Calculations on a nanosheet of Al6Se5S (+0.5% biaxial strain in its plane) with HSEsol yield a calculated bandgap energy of 2.71 eV. With PBE0, we obtain for monoclinic GeSiO4 in P2_1 a calculated direct band gap of 6.664 eV. With PBE+U, we obtain for orthorhombic EuZnSe2 in Pnma an a-axis length of 7.423 Å, a b-axis length of 4.090 Å and a unit-cell edge length c of 13.88 Å. With DFT (PBEsol), we obtain for NaMgAs in P4/nmm (-1% uniaxial strain along [100]) a calculated direct band gap of 0.986 eV. Calculations on tetragonal Pb2HfZrO6 in P4/mmm with SevenNet-0 (machine-learned potential) yield a heat of formation of -2.49 eV/atom. With PBEsol+D3, we obtain for PbFCl-type BaFCl (at 2 GPa) an effective mass of electrons of 0.56 m0. With DFT (PBE), we obtain for sulvanite-type copper tantalum selenide (-0.5% uniaxial strain along [111]) (remark: doubtful) a mean ε_trans of 0.261 %. With DFT (PBEsol), we obtain for orthorhombic YSc3AlN5 in Imm2 (+2.4% biaxial strain in the (010) plane) an E(ε) − E(0) of 16.53 meV atom⁻¹ and an average of the two in-plane principal stresses (tension taken as positive) of 9.371 GPa. Calculations on A-type lutetium sesquioxide (+1.6% uniaxial strain along [0001], other dimensions held) with DFT (PBE) yield an average distance from each atom to its closest neighbor of 2.222 Å, a minimum distance from Lu to its nearest neighbors of 2.145 Å and a distance from Lu to its farthest first-shell neighbor of 2.530 Å. Calculations on Co2CuPtAl4 in P1 (+1.6% uniaxial strain along [001]) with r2SCAN meta-GGA yield an a-axis length of 4.645 Å, a b-axis length of 4.660 Å, a unit-cell edge length c of 4.764 Å, a mass density of 7.800 g/cc, an average distance from each atom to its closest neighbor of 2.412 Å and a minimum distance from Pt to its nearest neighbors of 2.477 Å. Calculations on 2H-SiGe with r2SCAN meta-GGA yield a volume of 21.3 Å3/atom. Calculations on spinel copper(II) gallate in Fd-3m with DFT-LDA yield a magnetic moment of 0.13 Bohr magnetons per atom. With DFT (PBE), we obtain for face-centered cubic metallic silver a bulk elastic modulus of 91 GPa. In the lab, it shows a bulk modulus of 105 GPa. Calculations on monoclinic As2GaN3 in Pm with PET-MAD-S 1.6 (machine-learned potential) yield a volume of 14.1 Å3/atom. Calculations on orthorhombic Ca2ZnBi2 in Ibam with optB86b-vdW yield a mean density of states in a window of roughly ±0.2 eV centred on EF of 0.103 states/eV per atom. Calculations on rhombohedral ZrNbCSi in R3m with DFT (PBEsol) yield a mean density of states in a window of roughly ±0.2 eV centred on EF of 0.705 states/eV per atom and a ⟨vF⟩ of 3.411 10⁵ m/s.